First-principles data

B on Si's site next to Ge on Si's site in α-quartz SiO2 [P3221] (net spin 2 μB at charge +1 and 1 μB at charge 0, in a metastable form at charge 0) was studied in DD-r²SCAN, where its donor level (+/0) above Ev equals 1.61 eV and its donor level (+/0) below Ec equals 8.97 eV.
The complex formed by a Ge substitutional on La and a Ge substitutional on La in hexagonal La2O3 (charge +1, spin 1/2, about C1 symmetry, nucleus: O with 1 Ge at 1.87 Å and 5 La at 2.76 to 3.03 Å, 1.87 Å from the atom with the most spin) was studied in r²SCAN on HSE06 geometries (remark: this charge is never the stable one), where its ¹⁷O quadrupole coupling constant equals -4.54 MHz and its atomic spin population (Voronoi partitioning) equals 0.136 electrons.